{"formula": "Rh(100) [Fm3̄m]/InGaO₃(112̄0) [P6₃/mmc] interface", "xc": "r2SCAN+rVV10", "remark": "this method failed a lab check: work of separation", "work of separation W_sep [J/m^2]": 2.09}
{"formula": "InGaP₂(112) [P4̄m2] [zincblende (110)]/AlP(110) [F4̄3m] interface", "xc": "r2SCAN+rVV10", "work of separation W_sep [J/m^2]": 2.10, "minimum interfacial distance [Å]": 2.35, "interface dipole Δ [eV]": -0.0664}
{"formula": "Ni₃Se₂(101̄1) [R32]/Ba₃In₂O₆(001) [I4/mmm] Schottky contact", "xc": "r2SCAN+rVV10 with HSE06 band edges", "remark": "this method failed a lab check: a barrier's change between two metals on one substrate", "Schottky barrier to the conduction band [eV]": -0.0386, "Schottky barrier to the valence band [eV]": 2.15}
{"formula": "Zr₂Si(211) [I4/mcm]/Y₂BiO₂(103) [I4/mmm] interface, lattice match 2", "xc": "r2SCAN+rVV10", "work of separation W_sep [J/m^2]": 2.01, "minimum interfacial distance [Å]": 2.11, "Φ(Zr₂Si) − Φ(Y₂BiO₂) [eV]": 0.478}